* gallium phosphide (GaP), phosphorus monovacancy (VP), charge 0, spin 1/2, about Cs symmetry, nucleus: P with 4 Ga at 2.35 to 2.38 Å, 4.57 Å from the atom with the most spin, mean of 2 alike: DD-PBE0 on HSE06 geometries (remark: this charge is never the stable one; the isotropic part lacks core polarization) isotropic ³¹P hyperfine coupling constant 93.6 MHz, axial hyperfine parameter b of phosphorus-31 (with A∥ = a + 2b) 12.0 MHz
* indium phosphide (InP), indium interstitial (In_i), charge +2, spin 1/2, about Td symmetry, nucleus: P with 4 In at 2.52 to 2.57 Å, 4.96 Å from the atom with the most spin, mean of 12 alike: HSE06 (remark: the isotropic part lacks core polarization) isotropic ³¹P hyperfine coupling constant 7.90 MHz, axial hyperfine parameter b of phosphorus-31 (with A∥ = a + 2b) 0.97 MHz